First-principles data

* ordered ZrGe<sub>0.5</sub>Si<sub>0.5</sub> in #11: DFT-r2SCAN ε<sub>1</sub> at 633 nm 2.8, imaginary part of the dielectric function at 633 nm 18
* BiAu<sub>5</sub>Ca<sub>6</sub> in #65: DFT-r2SCAN ε<sub>1</sub> at 633 nm -9.0, imaginary part of the dielectric function at 633 nm 12
* Pt<sub>4</sub>Pd<sub>4</sub>Co in #139: DFT-r2SCAN ε<sub>1</sub> at 633 nm -16, imaginary part of the dielectric function at 633 nm 24
* Hf3Zr5N2 in Ibam: DFT-r2SCAN ε<sub>1</sub> at 633 nm -4.2, imaginary part of the dielectric function at 633 nm 17